Simulation summary

| Formula | Space group | Functional | Mean linear thermal expansion coefficient at 300 K (full QHA, PBEsol) [10⁻⁶/K] | Magnitude ratio of negative to positive mode contributions to the CTE at 300 K (PBEsol) [%] | PBEsol-calculated average linear TEC mismatch with a 8 × 10⁻⁶ K⁻¹ target in the range 300–1000 K [10⁻⁶/K] |
|---|---|---|---|---|---|
| hexagonal Zr₅NiBi₃ | P6₃/mcm | DFT (PBEsol) | 11.5 | 0.0 | 3.3 |